Computed values

LuLaS2 in #166; GGA-PBEsol (remark: without LO-TO splitting); highest phonon wavenumber at q = 0 (without LO–TO splitting) 299 cm-1